- gaseous RuCl(CO), name: carbonylchlororuthenium: r2SCAN-D4//ωB97X-D3(BJ) (remark: not checked against measurements) anion VDE 2.76 eV
- H diffusion in bulk fcc Ag: RPBE (remark: the same calculation in r2SCAN missed its lab check) diffusion activation energy Q, including any defect formation 0.14 eV
- bare Mo(110), reaction [C2H5O]* + Ru(tmm)(CO)3 → [C2H5O]Ru(tmm)(CO)2* + CO (Ru(tmm)(CO)3 = tricarbonyl(trimethylenemethane)ruthenium) at a full inhibitor layer of ethanol (bound by EtOH → C2H5O* + ½ H2; 5.9 per nm²), 1.54 nm² cell, gas at 10 Pa: transition-state theory on optB88-vdW//r2SCAN+rVV10 (remark: not checked against measurements; from a constrained structure, not a true saddle; the final products' energy is unknown; with estimated vibrations) log10 of the site-normalised net rate (s⁻¹) at 150 °C, parallel reactions not considered -35.5, log10 of the site-normalised net rate (s⁻¹) at 250 °C, parallel reactions not considered -29.3, log10 of the site-normalised net rate (s⁻¹) at 350 °C, parallel reactions not considered -25.1
- LaF3(0001) surface, ligand transfer F* + Sn(acac)2 → acac* + SnF(acac), which hands acac to a top La atom (originally bonded to 9 F), 1.33 nm² slab cell: HSE06-D3(BJ)//r2SCAN+rVV10 (remark: r2SCAN+rVV10 missed its lab check on barriers; a higher saddle may lie on the way; a lower path may exist; the saddle covers only a later part of the step) activation barrier relative to the adsorbed state 0.61 eV, energy of the transition state relative to the isolated reactants -1.00 eV
- reaction BOCH(CH2N(CH3)2)(CH3)* → dmap* + B* on Ni(111), dmap: 1-dimethylamino-2-propoxide: harmonic transition-state theory on r2SCAN+rVV10//rev-vdW-DF2 (remark: the same calculation in rev-vdW-DF2 missed its lab check on barriers) log10 of the forward rate constant in s⁻¹ at 200 °C -10.1, log10 of the forward rate constant in s⁻¹ at 300 °C -6.1, log10 of the forward rate constant in s⁻¹ at 400 °C -3.3, log10 of the reverse rate constant in s⁻¹ at 300 °C, per site at unit coverages 2.7
- amorphous oxide with a metal composition of In:Ga:Zn = 2:1:2, O atom (bonded to 2 In and 2 Zn; 3.28 Å from the defect) at interstitial H (charge -1; as H on metal; nearest metals Ga at 1.7 Å, In at 1.9 Å, In at 3.0 Å, Ga at 3.0 Å and In at 3.2 Å): r²SCAN (remark: such values missed their lab check; a learned potential made the glass; usually not the lowest form at this charge) ¹⁷O quadrupole coupling constant (C_Q) -1.79 MHz, electric field gradient asymmetry parameter 0.27
- bare Ru(0001), reaction [S]* + Ru(tmm)(CO)3 → [S]Ru(tmm)(CO)2* + CO (Ru(tmm)(CO)3 = tricarbonyl(trimethylenemethane)ruthenium) at a full inhibitor layer of benzenethiol (bound by PhSH → C6H5* + S* + ½ H2; 1.9 per nm²), 1.57 nm² cell, gas at 10 Pa: transition-state theory on r2SCAN+rVV10 (remark: not checked against measurements; an unconfirmed saddle; with estimated vibrations) log₁₀ of the Arrhenius prefactor for the surface reaction starting from the adsorbed state, in s⁻¹, at 250 °C 12.5, log10(k/s⁻¹) from the adsorbed state at 250 °C -1.5
- pristine NiSi(010) in the Pnma setting, where b is the smallest lattice parameter, reaction SiMe3(NMe2) → C5H14NSi* + H* (by C-H scission; SiMe3(NMe2) = (dimethylamino)trimethylsilane), in-plane cell area 1.13 nm²: rev-vdW-DF2//r2SCAN+rVV10 (remark: not checked against measurements; the slab has a lower form) reaction energy with the products still adsorbed and the surface annealed, referenced to the separated reactants -0.82 eV
- hydroxylated α-cristobalite SiO2(101) (single silanols, 4.9 OH/nm²), band of the bend of OH bonded to Si (the 3rd highest in wavenumber of 3 such; 3 modes per cell) at the reacting site before the step Hf-O-H* + HfCl4 → Hf-O-HfCl3* + HCl (earlier: HfCl4 binds at O-H and loses Cl as HCl, then H2O replaces the grafted group's Cl with OH, releasing HCl (three times)), 1.6 nm² per periodic cell: r2SCAN+rVV10 (remark: such values missed their lab check in r2SCAN+rVV10; less sure, as it couples to atoms that were held) intensity-weighted band center in the harmonic approximation 894 cm-1, ω_harm (D in place of H) 649 cm-1
- gaseous YCl2(NCO), name: dichloro(isocyanato)yttrium: binary-encounter-Bethe (BEB) theory on Hartree-Fock orbitals with an ωB97M-V threshold (remark: not checked against measurements; Hartree-Fock's electronic state may differ from DFT's) total electron-impact ionization cross section at 100 eV 13.5 Å², total electron-impact ionization cross section at 200 eV 10.9 Å², total electron-impact ionization cross section at 500 eV 6.49 Å², total electron-impact ionization cross section at 1000 eV 3.96 Å²
- amorphous GeO2, reaction Ge-O + H2O → Ge-OH + H-O of one molecule with one Ge-O bond, at one 1.77 Å bond picked for a low transition state and for a low product, with the attacked Ge bonded to 4 O, and the leaving O to 2 Ge at an angle of 114° to the bond: PBE0-D3(BJ) on r2SCAN+rVV10 geometries (remark: a learned potential made the glass) calculated zone-center band gap of the bare supercell before adding the molecule 5.71 eV, calculated band gap Eg of the simulation cell (Γ point, pre-reactive complex) 5.31 eV, calculated band gap Eg at Γ for the transition structure 5.60 eV, calculated zone-center band gap of the reacted supercell 5.16 eV
- cubic ordered In0.75Al0.25As [P-43m, no. 215], tin-for-arsenic substitution, atomically ordered alloy: HSE06 (remark: not checked against measurements) E_ZPL (electron capture, initial charge 0) 0.53 eV, relaxation energy for electron capture in charge state 0 0.21 eV, mean phonon energy Eph for capture of an electron by the 0 charge state 21 meV, lower bound on the electron–phonon coupling strength (Huang–Rhys S) for electron capture at defect charge 0 10.1, classical NMP barrier (e⁻ capture, initial charge state 0) 0.12 eV, emission peak energy for radiative electron capture in charge state 0 0.32 eV
- amorphous oxide with a metal composition of In:Ga:Zn = 1:3:2, O atom (bonded to 1 In and 2 Ga; 3.04 Å from the defect) at interstitial H (charge -1; as H on metal; nearest metals Zn at 1.6 Å, In at 2.1 Å, Ga at 2.4 Å, Ga at 3.1 Å and Ga at 3.2 Å): LAK on r2SCAN geometries (remark: such values missed their lab check; a learned potential made the glass; usually not the lowest form at this charge; includes a lasting rearrangement of the glass) ¹⁷O quadrupole coupling constant (C_Q) 5.08 MHz
- perovskite BaZrO3 with 1 Ba replaced by Ca in a supercell of 8 formula units, stress-free, space group Pm, pseudocubic axes a ≤ b ≤ c, single domain at 0 K and fixed strain: LDA (remark: the same calculation in r2SCAN+rVV10 missed its lab check; the cell is polar, so this may be a frozen ferroelectric's response) isotropic average of the static dielectric tensor 43.5, static relative permittivity along the a axis 44.6, b-axis static k value 46.3, static dielectric tensor component εcc 39.6
- Cu [Fm-3m]: PBEsol + transition-state theory with r2SCAN vibrations (remark: the same calculation in r2SCAN missed its lab check on diffusion in compounds, but not in pure metals) Arrhenius activation energy of the Cu net-transport diffusion coefficient (not the tracer one) at 300 °C 2.07 eV, base-10 logarithm of the net-transport diffusion coefficient of copper, as distinct from its tracer value, in cm²/s at 100 °C -29.3, base-10 logarithm of the net-transport diffusion coefficient of copper, as distinct from its tracer value, in cm²/s at 300 °C -19.5, base-10 logarithm of the net-transport diffusion coefficient of copper, as distinct from its tracer value, in cm²/s at 400 °C -16.8
- amorphous oxide with a metal composition of In:Ga:Zn = 4:2:3, O atom (bonded to 2 In and 2 Zn; 3.82 Å from the defect) at interstitial H (charge +1; as a hydroxyl; nearest metals Zn at 2.3 Å, Zn at 2.4 Å, In at 2.7 Å, In at 2.8 Å and Ga at 2.9 Å): LAK on r2SCAN geometries (remark: such values missed their lab check; a learned potential made the glass; the structure isn't a minimum in HSE06; includes a lasting rearrangement of the glass) ¹⁷O quadrupole coupling constant (C_Q) 1.37 MHz